Calculated properties

When W3MoS4Te4 in P3m1 (+2% biaxial strain in the (0001) plane) is calculated with rev-vdW-DF2, the direction-averaged in-plane stress σ$_{ip}$ (positive for tension) is 3.797 GPa.

When CaCu5-type Cu$_{5}$Y is calculated with optB88-vdW (remark: doubtful: the average over energy may be far from the value at the Fermi level itself, and can even change the other way), the DOS within ~0.2 eV of E$_{F}$ is 0.537 states/eV per atom.

When Nb$_{4}$CN$_{2}$ in I4/mmm, #139 ((001) biaxial strain, ε$_{∥}$ = +1.5%, ε$_{⊥}$ = 0) is calculated with DFT (r2SCAN), the DOS within ~0.2 eV of E$_{F}$ is 0.446 states/eV per atom, the elastic strain energy is 11.21 meV/atom and the direction-averaged in-plane stress σ$_{ip}$ (positive for tension) is 9.628 GPa.

We ran HSEsol on cubic double perovskite Sr$_{2}$MgTeO$_{6}$ and found that its calculated direct gap E$_{g}$,dir is 4.204 eV.